At the r²SCAN+rVV10, calibrated level, Li2Sn2S3 (space group C2/m) shows a ¹¹⁹Sn Mössbauer isomer shift of 3.50 mm/s.
At the r²SCAN, calibrated level, BaZn2Sn2 (space group P4/nmm) (element: Sn) shows a ¹¹⁹Sn Mössbauer isomer shift of 2.06 mm/s.